Calculated properties

outdiffusion of nitrogen at the ScSi(010) surface with Sc termination, axes c < a < b, 1.7 N atoms/nm², from its most stable site 2.15 to 4.3 Å deep to that up to 2.15 Å deep / r2SCAN+rVV10 on rescaled rev-vdW-DF2 geometries (remark: not checked against measurements; run without spin, though it may be magnetic) / Ea (overall, without ZPE): 1.06 eV
hydroxylated α-Al2O3(0001) surface with 15.3 nm⁻² of bridging OH, reaction O-H* + Nb(OEt)5 → O-Nb(OEt)4* + EtOH (first ligand exchange), cell area 1.37 nm² / HSE06-D3(BJ)//r2SCAN+rVV10 (remark: r2SCAN+rVV10 missed its lab check on barriers; the path ends above the lowest product, and the step's own rise may be far lower) / overall energy barrier including desorption (largest rise from any state to a subsequent one): 1.42 eV
OH-covered amorphous Ta2O5 (4.7 nm⁻²), etch step *Ta + *OH + HCl(g) → *Ta-Cl + H2O(g) (HCl turning OH into H2O), 1.27 nm² supercell / HSE06-D3(BJ)//r2SCAN+rVV10 (remark: not checked against measurements; a barrierless path may exist; a better way to the gas may need less; a higher saddle may lie on the way; one patch of a glass that a learned potential made; the saddle covers only a later part of the step; the surface is metastable, as it has a lower form) / overall barrier including desorption (largest rise from any state to a later one): 1.54 eV
hydroxylated HfO2 (monoclinic) (-111), 2.3 terminal + 2.3 bridging OH/nm^2, reaction O-H* + (O)2Hf(NEtMe)2* → (O)3Hf(NEtMe)* + HNEtMe (later ligand exchange; following O-H* + Hf(NEtMe)4 → O-Hf(NEtMe)3* + HNEtMe and then O-H* + O-Hf(NEtMe)3* → (O)2Hf(NEtMe)2* + HNEtMe; the grafted Hf is bonded to three O of the surface), 1.31 nm² supercell / RPBE//r2SCAN+rVV10 (remark: r2SCAN+rVV10 missed its lab check on barriers; a lower path may exist; the path ends above the lowest product, and the step's own rise may be far lower) / overall energy barrier including desorption (largest rise from any state to a later one): 1.28 eV
inward diffusion of H at the ferromagnetic Ni(111) surface, the most weakly bound atom of an adsorbed layer of 14.7 H atoms/nm² (7 per cell), with the others left on the surface, from its most stable site on the surface to that up to 2.15 Å deep / BEEF-vdW on rescaled rev-vdW-DF2 geometries (remark: not checked against measurements; the saddle leads to a state with another adatom moved) / Ea (overall, without ZPE): 0.66 eV
N diffusing outward at the Ti(0001) surface, 1.9 N atoms/nm², from the most stable subsurface site within 2.15 Å of the surface to the most stable surface site / BEEF-vdW on rescaled rev-vdW-DF2 geometries (remark: the same calculation in rev-vdW-DF2 missed its lab check; magnetic, but relaxed without spin) / Ea (overall, without ZPE): 1.08 eV
α-cristobalite SiO2(101) terminated by 4.9 non-geminal single silanol groups per nm², reaction O-AlMeCl* + OH → O-AlMe(OH)* + Cl (ligand's substitution by a radical; following O-H* + AlMe2Cl → O-AlMeCl* + CH4; the grafted Al is bonded to one O and one OH of the surface), 1.63 nm² supercell / rev-vdW-DF2//r2SCAN+rVV10 (remark: not checked against measurements; no saddle was found) / overall energy barrier including desorption (largest rise from any state to a later one): 0.58 eV
P diffusion into the Ru(10-11) surface, θ = 1.5 P atoms nm⁻², penetration from the preferred surface site to the preferred site 2.15–4.3 Å deep / BEEF-vdW on rescaled rev-vdW-DF2 geometries (remark: not checked against measurements; the saddle leads to a state with a displaced host atom) / Ea (overall, without ZPE): 5.42 eV
F migration toward the Si/Ti-terminated (0001) face of Ti5Si3 from just beneath it, 2.1 F atoms/nm², from the most stable subsurface site within 2.15 Å of the surface to the most stable surface site / BEEF-vdW on rescaled rev-vdW-DF2 geometries (remark: not checked against measurements; not fully relaxed) / Ea (overall, without ZPE): 0.48 eV
6-coordinate surface site on α-AlF3(01-12), ligand transfer F* + HCl → Cl* + HF, which hands Cl to a top Al atom (originally bonded to 6 F), 1.92 nm² supercell / RPBE//r2SCAN+rVV10 (remark: r2SCAN+rVV10 missed its lab check on barriers; a higher saddle may lie on the way; a lower path may exist; a more strongly bound state lies off this path; the barrier may be largely the molecule's release from another site; the saddle may be that of another motion) / overall barrier including desorption (largest rise from any state to a later one): 0.98 eV
N in-diffusion at the Al-terminated (110) surface of γ-TiAl, indices of the four-atom cell, 1.5 N atoms/nm², from its most stable site up to 2.15 Å deep to that 2.15 to 5 Å deep / r2SCAN+rVV10 on rescaled rev-vdW-DF2 geometries (remark: not checked against measurements; the slab may have a lower magnetic state) / Ea (overall, without ZPE): 2.57 eV
Si(111) with a single hydrogen atom chemisorbed on each first-layer silicon atom, etch step (*Si)SiBr3 + H(g) → *Si• + SiHBr3(g) (H• breaking the last Si-Si back bond), cell area 1.15 nm² / HSE06-D3(BJ)//r2SCAN+rVV10 with a ωB97M-V cluster correction (remark: r2SCAN+rVV10 missed its lab check on barriers; for an etchant aimed at that atom, though a free one may go elsewhere; no saddle was found; semilocal DFT tends to lower or remove radicals' barriers) / overall energy barrier (largest increase from any state to a subsequent one, including desorption): 0.45 eV
Ge(110), with one H on each top Ge atom, etch step (*Ge)(*GeH)2Ge• + Cl2(g) → (*Ge)(*GeH)2GeCl + Cl(g) (the dangling bond taking Cl from Cl2), 1.36 nm² cell / rev-vdW-DF2//r2SCAN+rVV10 (remark: r2SCAN+rVV10 missed its lab check on barriers; no saddle was found; other bonds change too; semilocal DFT tends to lower or remove radicals' barriers; the barrier from the intact adsorbed state is unknown) / overall energy barrier (largest increase from any state to a subsequent one, including desorption): 1.69 eV
hydroxylated monoclinic-phase ZrO2 (001), bridging OH site density 7.5 per nm², reaction O-H* + Ta(NtBu)(NEt2)3 → O-Ta(NtBu)(NEt2)2* + HNEt2 (first ligand exchange), 1.07 nm² supercell / rev-vdW-DF2//r2SCAN+rVV10 (remark: r2SCAN+rVV10 missed its lab check on barriers; a lower path may exist; the path ends above the lowest product, and the step's own rise may be far lower) / overall energy barrier including desorption (largest rise from any state to a later one): 0.68 eV
(100) HfF4 surface, ligand transfer F* + SiCl(CH3)3 → Cl* + SiF(CH3)3, which hands Cl to a top Hf atom (originally bonded to 6 F), 1.52 nm² supercell / HSE06-D3(BJ)//r2SCAN+rVV10 (remark: r2SCAN+rVV10 missed its lab check on barriers; a more strongly bound state lies off this path) / overall barrier including desorption (largest rise from any state to a later one): 1.00 eV
inward migration of P at the Si-terminated h-MoSi2(10-11) surface, 1.4 phosphorus atoms nm⁻², surface to subsurface (depth ≤ 2.15 Å), most stable site in each region / rev-vdW-DF2 (remark: not checked against measurements; the saddle leads to a state with a displaced host atom) / Ea (overall, without ZPE): 4.46 eV / shift in activation energy due to zero-point vibrations: 0 eV / pre-exponential factor at 300 °C: 2.6e+12 s⁻¹
β-ZrF4(100), ligand transfer F* + Ga(CH3)3 → CH3* + GaF(CH3)2, which hands CH3 to a top Zr atom (originally bonded to 6 F), 1.54 nm² cell / rev-vdW-DF2//r2SCAN+rVV10 (remark: r2SCAN+rVV10 missed its lab check on barriers; a higher saddle may lie on the way; a lower path may exist; a more strongly bound state lies off this path) / overall barrier including desorption (largest rise from any state to a later one): 1.69 eV
β-Si3N4(0001) with 6.0 NH2 and 6.0 NH per nm², reaction N-H* + V(NMe2)4 → N-V(NMe2)3* + HNMe2 (first ligand exchange), 1.50 nm² cell / RPBE//r2SCAN+rVV10 (remark: r2SCAN+rVV10 missed its lab check on barriers; includes a rearrangement after desorption) / overall energy barrier including desorption (largest rise from any state to a later one): 2.87 eV
(01-12) InF3 surface, ligand transfer F* + SnCl4 → Cl* + SnFCl3, which hands Cl to a top In atom (originally bonded to 6 F), 1.17 nm² supercell / ωB97M-V//r2SCAN+rVV10 (remark: r2SCAN+rVV10 missed its lab check on barriers; a higher saddle may lie on the way; a lower path may exist; a more strongly bound state lies off this path; the barrier may be largely the molecule's release from another site; the saddle may be that of another motion) / overall barrier including desorption (largest rise from any state to a later one): 1.46 eV
B diffusion into the Al-terminated θ-CuAl2(001) surface, B areal density 1.4 nm⁻², from the energetically preferred site in the top 2.15 Å to that 2.15–5 Å below the surface / rev-vdW-DF2 (remark: not checked against measurements) / Ea (overall, without ZPE): 0.35 eV / shift in activation energy due to zero-point vibrations: -0.02 eV / pre-exponential factor at 300 °C: 7.8e+12 s⁻¹